DFT results

r2SCAN run on (116)-oriented PdAu6Tl surface (#139) finished: surface energy γ = 0.8 J/m^2
r2SCAN run on HfRhAs (P63mc), (0001) surface finished: surface energy γ = 1.7 J/m^2
r2SCAN run on (201)-oriented Cd15SnGe8Si8P32 surface (#81) (remark: may be polar) finished: surface energy γ = 0.8 J/m^2
r2SCAN run on (332)-oriented Zr2Si surface (#140) finished: surface energy γ = 2.1 J/m^2